DFT results

Crystal	Case	Functional	Remark	Reaction enthalpy at 298 K [eV]
reaction MoOF4(g) + 3 CH3CH2OH(g) → Mo(s) + 3 CH3CHO(g) + H2O(g) + 4 HF(g)	-	ωB97M-V with measured sublimation enthalpies	this method missed its lab check	1.81
reaction Rh(CH2CHCH2)3(g) + 6 chd(g) → Rh(s) + 6 C6H6(g) + 3 CH3CHCH2(g) + 9/2 H2(g)	chd: 1,3-cyclohexadiene	CCSD(T) with measured sublimation enthalpies	-	-3.28
reaction Ru(PF3)5(g) + 5 (CH3)3CNH2(g) → Ru(s) + 5 CH3CCH(g) + 5 HCN(g) + 5 PH3(g) + 15 HF(g)	-	CCSD(T) with measured sublimation enthalpies	-	32.02
the reaction NiCl2(g) → Ni(s) + Cl2(g)	-	CCSD(T) with measured sublimation enthalpies	-	0.62
the reaction Ru(tmm)(CO)3(g) + 3 [AlH(CH3)2]2(g) → RuAl6(s) + CH3C(CH2)CH3(g) + 3 CO(g) + 2 H2(g) + 12 CH3(g)	tmm: trimethylenemethane	CCSD(T) with measured sublimation enthalpies and rev-vdW-DF2's formation energy of the solid	-	20.39
the reaction Ti(CH3)Cl3(g) + 6 SiHCl3(g) → TiSi2(s) + SiCl3CH3(g) + 3 SiCl4(g) + 6 HCl(g)	-	ωB97M-V with measured sublimation enthalpies and rev-vdW-DF2's formation energy of the solid	this method missed its lab check	2.64
the reaction Cu(hfac)(vtms)(g) + 3/2 [AlI3]2(g) + 7/2 H2(g) → CuAl2(s) + Al(hfac)I2(g) + vtms(g) + 7 HI(g)	hfac: hexafluoroacetylacetonate, vtms: vinyltrimethylsilane, SiC5H12	ωB97M-V with measured sublimation enthalpies and rev-vdW-DF2's formation energy of the solid	this method missed its lab check	5.60
reaction Co(iPr-dad)2(g) + 1/3 Si3H8(g) → CoSi(s) + 2 CH3CH(CH3)NCCHNC(CH3)CH3(g) + 10/3 H2(g)	iPr-dad: 1,4-diisopropyl-1,4-diazabutadiene	ωB97M-V with measured sublimation enthalpies and rev-vdW-DF2's formation energy of the solid	this method missed its lab check	2.07
reaction 2 RuH2(PF3)4(g) + Si3H8(g) → Ru2Si3(s) + 8 PF3(g) + 6 H2(g)	-	CCSD(T) with measured sublimation enthalpies and rev-vdW-DF2's formation energy of the solid	-	0.48
reaction Ir(MeCp)(chd)(g) + 15/2 H2(g) → Ir(s) + C6H6(g) + 6 CH4(g)	chd: 1,3-cyclohexadiene	ωB97M-V with measured sublimation enthalpies	this method missed its lab check	-6.37
reaction of gaseous Ni(CH2CHCH2)2 with 2/3 Si3H8(g) to give solid NiSi2, 3 C2H2(g) and 14/3 H2(g)	-	ωB97M(2) with measured sublimation enthalpies and rev-vdW-DF2's formation energy of the solid	the same calculation in ωB97M-V missed its lab check	4.79
the reaction Ni(PF3)4(g) + 1/2 [AlCl3]2(g) + 3/2 H2(g) → NiAl(s) + 4 PF3(g) + 3 HCl(g)	-	CCSD(T) with measured sublimation enthalpies and rev-vdW-DF2's formation energy of the solid	-	4.35